Computed values

Compound  Space group  System  Theory  Remark  Result
K4Cd4As2BiSb  I4mm, #107  -2.4% (110) biaxial strain  HSEsol  -  calculated Eg^dir 0.473 eV
Sr3Ga2As4  C2/m, #12  -  DFT (PBEsol)  -  density of states N(E) averaged over approximately EF ± 0.2 eV 0.104 states/eV per atom
AsSe2  R-3m, #166  -  rVV10  doubtful: it relaxed to a cell whose proportions differ from the given one's by over 8%  E_form 0.0 eV per atom
In5AlN3As3  P3m1, #156  -  r2SCAN meta-GGA  -  density of states N(E) averaged over approximately EF ± 0.4 eV 0.145 states/eV per atom
Sn2HgS3  I4/mmm, #139  -  r2SCAN+rVV10  -  density of states N(E) averaged over approximately EF ± 0.2 eV 0.267 states/eV per atom; GH 18.04 GPa; Young's modulus E in the Hill approximation 49.55 GPa; elastic tensor component C11 106.3 GPa; elastic tensor component C12 63.00 GPa; elastic tensor component C13 38.59 GPa
AsTe  Fm-3m, #225  uniaxially strained by +1% along [001], zero transverse strain  r2SCAN+D3(BJ)  -  density of states N(E) averaged over approximately EF ± 0.2 eV 0.474 states/eV per atom; average band velocity magnitude at EF 15.95 10⁵ m/s; strain energy per atom 1.038 meV per atom; axial stress under uniaxial loading (tensile positive) 1.453 GPa
TaIrSi  Pnma, #62  -  HSE06 hybrid DFT  -  density of states N(E) averaged over approximately EF ± 0.4 eV 0.174 states/eV per atom; GH 147.4 GPa; Young's modulus E in the Hill approximation 377.3 GPa; Poisson's ratio (Hill) 0.280; speed of sound (longitudinal, polycrystalline) 5.626 km/s; transverse elastic wave velocity in the polycrystal 3.110 km/s
C3H9ClSi  P21/m  -  HSE06+D3  -  calculated VBM–CBM gap 7.2 eV
Sc3Au2Zn2In2  Cm, #8  cell parameters taken from Sc3Au2Al2Zn2  SevenNet-0 (machine-learned potential)  -  bulk modulus B 113 GPa
Mo3Ru2Cu3  R32, #155  -  MACE-MPA-0 (machine-learned potential)  -  lowest optical-branch frequency at the BZ center (negative for an imaginary mode) 91.04 cm-1
Ti3NbRu3Co  P4mm, #99  -  r2SCAN meta-GGA  -  V/N 15 Å³/atom
CoNi2Si4  R-3m, #166  -  MACE-MPA-0 (machine-learned potential)  -  V/N 13 Å³/atom
PbBi2S4  Cmcm, #63  -  HSE06 hybrid DFT  -  onset energy of strong light absorption (abs. coeff. 10/μm) 2.140 eV; 589 nm reflectivity 42.39 %; optical constant n at 589 nm 4.696; optical constant n at 193 nm 0.995; k at 193 nm 2.024
Zr4TaN4  I4/m, #87  -  vdW-DF-cx  -  density of states N(E) averaged over approximately EF ± 0.2 eV 0.320 states/eV per atom
Pd2AuTl  P42/mmc, #131  under an applied pressure of 6 GPa  DFT-LDA  -  density of states N(E) averaged over approximately EF ± 0.4 eV 0.363 states/eV per atom
LaHO2  P21/m  -  DFT (PBEsol)  -  harmonic mean of the directional hole effective masses 2.945 m_0